Simulation summary

Cr1 Ru3 (P6$_3$/mmc, no. 194), (20$\bar{2}$1) slab
functional: r²SCAN
electron work function: 4.7 eV